DFT results

formula; case; method; remark; quadrupole coupling C_Q of ⁷¹Ga [MHz]
underdense amorphous InGaZnO4 of density 5.53 g/cm³; "Ga atom (bonded to 4 O; to 5 O without the defect; 2.35 Å from the defect) at an O vacancy (charge +2; the missing O was bonded to 3 Ga and 1 Zn; nearest metals Ga at 2.1 Å, Zn at 2.3 Å, Ga at 2.4 Å, Ga at 2.4 Å and Ga at 3.1 Å)"; HSE06 on r2SCAN geometries; "such values missed their lab check; a learned potential made the glass"; -17.4
am-Ga2O3; "Ga atom (bonded to 6 O; 3.85 Å from the defect) at an O vacancy holding one H (charge +1; as H on metal; the missing O was bonded to 3 Ga; nearest metals Ga at 1.7 Å, Ga at 2.5 Å, Ga at 2.6 Å, Ga at 3.6 Å and Ga at 3.6 Å)"; LAK on r2SCAN geometries; "such values missed their lab check; a learned potential made the glass; includes a lasting rearrangement of the glass"; -18.9